Computed values

ZrSSe (S-Zr-Se from the top) on ZrSe2 in the AbC CbA stacking, stacking listed bottom to top, anions in uppercase, layers strained to a common in-plane lattice constant
functional: HSE06-D3(BJ) on r²SCAN+rVV10 geometries
remark: not checked against measurements
electrostatic potential step (vacuum above minus below): 87.6 mV

wurtzite AlN (P63mc), Ti on Al's site next to Y on Al's site, charge 0, spin 1/2, about Cs symmetry, nucleus: Al with 4 N at 1.88 to 1.92 Å, 2.99 Å from the atom with the most spin
functional: DD-PBE0 on HSE06 geometries
quadrupole coupling eQVzz/h of ²⁷Al: 2.74 MHz
net spin on the atom (in its Voronoi cell): 0.008 electrons

amorphous oxide of In and Ga in the atomic ratio 1:2, O atom (bonded to 3 Ga; 2.94 Å from the defect) at an O vacancy (charge +2; the missing O was bonded to 3 Ga; nearest metals Ga at 2.2 Å, Ga at 2.6 Å, Ga at 2.6 Å, Ga at 3.1 Å and Ga at 3.2 Å)
functional: LAK on r²SCAN geometries
remark: such values missed their lab check; a learned potential made the glass; includes a lasting rearrangement of the glass
quadrupole coupling C_Q of ¹⁷O: 4.98 MHz

gaseous VH(vinyl)3, name: hydridotrivinylvanadium
functional: ωB97X-D3(BJ)
Hirshfeld charge on the V atom: 0.28 e
Hirshfeld charge on the lone H on the central V: -0.11 e
least positive Hirshfeld charge on one vinyl ligand: -0.18 e
most positive Hirshfeld charge on one vinyl ligand: 0.00 e
Hirshfeld spin population on the V atom: 0.95
Hirshfeld spin population on the lone H on the central V: -0.01

anatase polymorph of TiO2 with 1 Er and 1 Ta incorporated substitutionally at Ti sites for every 16 formula units, lowest-energy configuration found, zero stress, space group P1, axes of the ideal anatase cell with a ≤ b
functional: PBEsol on r²SCAN+rVV10 geometries
remark: not checked against measurements
mean Born effective charge of Er along a: 4.45 e
mean Born effective charge of Er along b: 4.22 e
mean Born effective charge of Er along c: 4.14 e
mean Born effective charge of O along a: -3.15 e
mean Born effective charge of O along b: -3.17 e
mean Born effective charge of O along c: -2.78 e

single Pt atom adsorbed at a close-packed step of W(110)
functional: r²SCAN+rVV10
remark: the slab's magnetism may be an artefact
energy at the step's foot relative to the terrace: -0.288 eV

the aqueous cleavage of the Si-O bond of Si(OH)2-O in the ring Si(OH)2O(SiH2O) (a cluster model of strained SiO2) by HF with HCl, 3 further explicit waters, etchant at 1 mol/L, its parts already together, associative path
functional: ωB97M-V/C-PCM//B3LYP-D4
remark: this method missed its lab check; a structure keeps a stray imaginary mode
Gibbs energy of the intermediate relative to the separated reactants (adduct, 25 °C): -17.9 kJ/mol

Ruddlesden–Popper (RP) compound Ba4Ti3O10, (001)-oriented film under +2% biaxial strain, space group Fmm2 (No. 42), ideal RP cell setting with a ≤ b
functional: DFT (PBEsol)
remark: not checked against measurements; the cell is polar, so this may be a frozen ferroelectric's response
ionic polarization from formal charges: 23.6 μC/cm²